First-principles data

crystal  space group  method  m_e* [m_0]
Cd1 Hg2 Mg1 Se4  Cm  r2SCAN meta-GGA  0.05
Cs1 F6 Li1 Sn1  P312  MVS  0.78